Compound & Case & Functional & Remark & Migration barrier of the pair of substitutional Si and a vacancy on Cu sites (along [-101]) [eV] & Migration barrier of the pair of substitutional Si and a vacancy on Cu sites (along [1-21]) [eV] \\
\hline
Si diffusion along the coincidence interface of Cu(111) with bcc Ta(110) & 14:10 surface unit cells, twist angle 10.2°, in-plane strain in Ta of 3.1% and -2.7% & RPBE & the same calculation in r2SCAN missed its lab check; an idealized interface; may depend on the cell's width & 0.90 & 0.90 \\